DFT results

diamond cubic silicon, substitutional gold impurity adjacent to an interstitial lithium atom (Au_{Si}–Liᵢ), charge -1, spin 1/2, about C1 symmetry, nucleus: Si with 4 Si at 2.36 to 2.37 Å, 3.86 Å from the atom with the most spin; HSE06 hybrid DFT (remark: the isotropic part lacks core polarization); isotropic ²⁹Si hyperfine coupling a -24.8 MHz; axial ²⁹Si hyperfine coupling b (A∥ = a + 2b) -3.96 MHz
4H-SiC (P63mc), Ga on Si's site next to Si on C's site, 4H polytype, charge 0, spin 1/2, on the hexagonal site of Si and the quasi-cubic site of C, about Cs symmetry, nucleus: Si with 3 Si at 2.15 to 2.16 Å and 1 Ga at 2.29 Å, part of the defect and with the most spin; DD-PBE0 on HSE06 geometries (remark: the isotropic part lacks core polarization); isotropic ²⁹Si hyperfine coupling a -38.9 MHz; axial ²⁹Si hyperfine coupling b (A∥ = a + 2b) -53.9 MHz